DFT results

optB86b-vdW on r2SCAN geometries predicts that a Nb dopant on a Si site (Nb_Si) in TiSi₂ (titanium disilicide) [Fddd] (rich limits from the elemental reference phases or the onset of spontaneous vacancy formation, neglecting secondary compound phases) (remark: not checked against measurements) has a solution energy of Nb under Ti-rich conditions, relative to bulk Nb of 0.63 eV and a solution energy of Nb under Si-rich conditions, relative to bulk Nb of 1.46 eV.
HSE06 on r2SCAN geometries gives interstitial Al in a-SiCN:H with 21 at.% H (charge state +1, E_F at midgap, averaged over the lowest-energy site of each cell) (remark: not checked against measurements; the glass is a bond-switching model; the guest binds to a flaw of the glass in some cells; the glass settled further in some cells) a formation energy with μ_Al set to the energy of an isolated Al atom of -5.17 eV.